Simulation summary

Within DFT-PBEsol, CoCuPt2NiAl5 [Amm2] is found to have a Co2Pt2NiAl5–Cu2Pt2NiAl5 mixing energy (Amm2 endmembers as reference) of -5.187 meV/atom, a Poisson's ratio from the Hill-averaged bulk and shear moduli of 0.387, a polycrystalline longitudinal sound velocity of 5.065 km s⁻¹, a shear sound speed (polycrystalline) of 2.175 km s⁻¹ and a Debye temperature from elastic wave velocities of 311.3 K.